With GGA-PBEsol, we obtain for CoAg<sub>2</sub>Cu<sub>2</sub> in R3m (under biaxial strain of +1.5% in the (0001) plane) a density of states within about 0.2 eV of the Fermi energy of 0.636 states/eV per atom, a degree of spin polarisation around E<sub>F</sub> of -52.59 %, a largest on-site spin moment of 1.671 μB and an avg. in-plane stress (+ = tension) of 3.807 GPa.

Calculations on Pd<sub>2</sub>SiGe in P2<sub>1</sub> (uniaxially strained by -3% along [010], zero transverse strain) with vdW-DF-cx yield a density of states within about 0.2 eV of the Fermi energy of 0.301 states/eV per atom.